First-principles data

Compound  Space group  Functional  Result
zinc-blende germanium carbide  F-43m, cubic  HSE06 hybrid DFT  crystal density 5.925 g cm⁻³; mean nearest-neighbour distance 1.975 angstrom; unit-cell edge length a 4.561 angstrom; mean Ge–neighbor distance (4 nearest neighbors) 1.975 angstrom
B19 WIr  Pmma, orthorhombic  r2SCAN-L  theoretical electronic band gap 0.00 eV